HSE06 + Boltzmann transport with a constant mean free path run on Ta2NiSe7 [C2/m], geometry optimized at the r²SCAN level, axis convention b < a < c (remark: the same calculation in r2SCAN missed its lab check; without dispersion, so weakly bound layers or chains may lie too far apart; its Fermi surface is small, so slight doping could change this greatly; so anisotropic that a polycrystal's value can lie far from the mean) finished: 295 K ordinary Hall coeff. (low field, avg. over directions, − for electrons, + for holes) = 98.9 ×10⁻¹⁰ m³/C